* triclinic Au1 Ca1 F6 (P-1): r²SCAN energy separation to the next valence band of the same spin 1.00 eV
* Sr2CoUO6 (P21/c): r²SCAN+U energy separation to the next valence band of the same spin 0.10 eV